DFT results

Q: What does ωB97M-V without VV10//ωB97X-D3(BJ) give for gaseous Co(NH2) (name: amidocobalt) (remark: spin-contaminated)?
A: The electric dipole moment is 2.29 D.

Task: estimate the scalar-relativistic r²SCAN result for an isolated pair of neutral C and Cr atoms (lowest electronic state found, positive if the Cr end is positive).
Answer: net electric dipole at a pair distance of 0.1 Å 3.59 D, net electric dipole at a pair distance of 0.125 Å 3.58 D, net electric dipole at a pair distance of 0.15 Å 3.46 D, net electric dipole at a pair distance of 0.2 Å 3.11 D, net electric dipole at a pair distance of 0.25 Å 2.68 D and net electric dipole at a pair distance of 0.3 Å 2.10 D

Task: estimate the ωB97M-V without VV10//ωB97X-D3(BJ) result for gaseous RuO4 (name: ruthenium tetroxide).
Answer: electric dipole moment 0.00 D and α_iso (static, electronic) 7.29 Å^3

Q: What does scalar-relativistic r²SCAN give for an isolated pair of neutral Be and Au atoms (lowest electronic state found, positive if the Au end is positive)?
A: The net electric dipole at a pair distance of 0.45 Å is -1.66 D, the net electric dipole at a pair distance of 0.5 Å is -1.59 D, the net electric dipole at a pair distance of 0.6 Å is -1.74 D, the net electric dipole at a pair distance of 0.7 Å is -2.55 D, the net electric dipole at a pair distance of 0.8 Å is -1.67 D and the net electric dipole at a pair distance of 0.9 Å is -0.99 D.